Simulation summary

## Zn6PtBa2 in P-3m1
r2SCAN results
electrons per atom (filled shells, Ba 5p): 6.0
band centre from the Fermi level (filled shells, Ba 5p): -13.77 eV
electrons per atom (filled shells, Pt 5d): 9.4
band centre from the Fermi level (filled shells, Pt 5d): -3.13 eV
electrons per atom (filled shells, Zn 3d): 10
band centre from the Fermi level (filled shells, Zn 3d): -7.39 eV

## AuHf2C in R-3m
r2SCAN results
mean Bader basin volume (Hf): 13.0 Å³
mean Bader basin volume (Au): 25.7 Å³
mean Bader basin volume (C): 14.1 Å³

## Sn3PtBa2 in Pmm2
r2SCAN results
energy of formation: -0.80 eV/atom

## Ca2N in R-3m
r2SCAN+rVV10 results
daylight through a 10 nm film: 68 %
width of hyperbolic range: 1.01 eV
mean interband ε2 from 800 to 2500 nm: 0.00

## CuRuMg4La2 in Amm2
r2SCAN results
energy of formation: -0.19 eV/atom

## YBa3Sb3 in C2/c
r2SCAN+rVV10 shifted to the HSE06 gap results
refractive index at long wavelengths: 3.24
electronic permittivity: 10.5
refractive index at 589 nm: 3.79
birefringence at long wavelengths: 0.261
birefringence at 589 nm: 0.224
onset of direct absorption at 1 per μm: 1.02 eV

## Cu2GaAlTe4 in I-4
r2SCAN+rVV10 results
shear modulus: 27.6 GPa
Young's modulus: 71.6 GPa
Poisson ratio: 0.30
density: 5.65 g/cm³
hydrostatic bulk modulus: 58.2 GPa
universal anisotropy index: 0.70

## Rh2ScY in P4/mmm
r2SCAN results
field gradient Vzz (Y): -2.78 ×10²¹ V/m²
field gradient's asymmetry (Y): 0.00
field gradient Vzz (Sc): 0.07 ×10²¹ V/m²
field gradient's asymmetry (Sc): 0.00
quadrupole coupling size (Sc): 0.346 MHz
highest NQR line (Sc): 0.074 MHz

## Ag2RbPSeS3 in Cm
r2SCAN with spin–orbit coupling results
valence spin splitting: 0.00 meV
valence spin splitting coefficient α: 0.12 eV Å
conduction spin splitting: 0.00 meV
conduction spin splitting coefficient α: 0.06 eV Å

## BaAg2Al6 in P4/mmm
r2SCAN results
reflectance (450 nm): 76 %
reflectance (550 nm): 74 %
reflectance (633 nm): 72 %
reflectance (650 nm): 72 %

## C3H8N10O4 in P-1
r2SCAN+rVV10 results
electrons per atom (filled shells, C 2p): 2.1
band centre from the valence band top (filled shells, C 2p): -5.50 eV
electrons per atom (filled shells, H 1s): 0.5
band centre from the valence band top (filled shells, H 1s): -6.93 eV
electrons per atom (filled shells, O 2p): 4.3
band centre from the valence band top (filled shells, O 2p): -3.60 eV

## Sr2WN3 in C2/c
r2SCAN results
mean Bader charge (Sr): 1.48 e
mean Bader charge (W): 1.95 e
mean Bader charge (N): -1.63 e